First-principles data

Ca₈BiSb₅ (I4̄, no. 82), neutral Ca interstitial, 28-atom cell, chemical potentials of the pure elements / HSE06 (remark: doubtful: it includes the strain energy of another functional's geometry) / formation energy 0.14 eV
In3Al2AsSb4 (I-4m2) / r2SCAN+D3(BJ)-ATM / calculated widest gap near the Fermi level 0.442 eV / calculated gap between filled and empty levels 0.442 eV
CuIr₃In₈ (Pm3̄m, no. 221) / HSE06 / volume 21.3 Å³ per atom
Ba2Zn2GeSn (P-6m2) / r2SCAN / calculated band gap 0.00 eV
Cs₂AgPbCl₆ (I4/m, no. 87), neutral Ag-on-Pb antisite, 40-atom cell, chemical potentials of the pure elements / PBEsol (remark: doubtful) / formation energy 2.33 eV
VCrFe2 (F-43m), Nb substituting for Cr, 1 in 8 / PBEsol / density of states within about 0.4 eV of the Fermi level 1.049 states/eV per atom / spin polarisation near the Fermi level 21.74 % / net spin moment of the cell 23.61 μB / largest spin moment on one atom 1.827 μB
Lu2Ni2In (P4/mbm), Hg substituting for In, 1 in 6 / SG4 / density of states within about 0.4 eV of the Fermi level 0.681 states/eV per atom
CaHf4Zn5 (P4/mmm) / PBEsol (remark: without LO-TO splitting) / highest zone-center phonon frequency 207 cm⁻¹